Simulation summary

We ran SevenNet-l3i5 (machine-learned potential) on a LaAgF₄(11-20) slab [R-3m] (6.2 Å thick layer) and found that its surface energy γ is 0.42 J m⁻². We ran GGA-PBEsol on a LiMgPtSn(110) slab [F-43m] (6.8 Å thick layer) and found that its surface energy γ is 1.00 J m⁻². When the (0001) surface of hexagonal Na3Bi [P63/mmc] (11.2 Å film) is calculated with r²SCAN, the surface energy γ is 0.37 J m⁻². When an AgGaSeTe(010) slab [Cc] (12.9 Å thick layer) is calculated with GGA-PBEsol, the surface energy γ is 0.30 J m⁻². When the (010) surface of orthorhombic CsPbBr3 [Pnma] (9.3 Å film) is calculated with PET-MAD-S 1.6 (machine-learned potential), the surface energy γ is 0.19 J m⁻². We ran GGA-PBEsol on a Na3As-type Na₃Sb(0001) slab (19.1 Å thick layer) (remark: doubtful: it includes the strain energy of another functional's geometry) and found that its surface energy γ is 0.29 J m⁻². When a 3C-GaP(110) slab (5.8 Å thick layer) is calculated with GGA-PBEsol, the surface energy γ is 0.94 J m⁻². In the lab, the (110) surface of GaP (F-43m) shows a surface energy of 0.94 J/m² ((110) face, fracture energy, fracture experiments). When the (001) surface of AgO [P21/c] (10.7 Å film) is calculated with PBE+D3(BJ) (remark: doubtful: it includes the strain energy of another functional's geometry), the surface energy γ is 1.10 J m⁻².